DFT results

r²SCAN run on α-SnO (P4/nmm), F on O's site next to a vacancy of Sn, charge -1 (remark: such values missed their lab check, which had only other elements) finished: Sn 3d binding energy shift from the defect-free crystal in the initial-state approximation, for one atom 4.7 Å from the defect centre (lower value of 2 site types at this distance) = -0.42 eV, initial-state chemical shift of the tin 3d binding energy, referenced to the perfect lattice, for the atom with the higher value of 2 distinct kinds lying 4.7 Å from the centre of the defect = -0.12 eV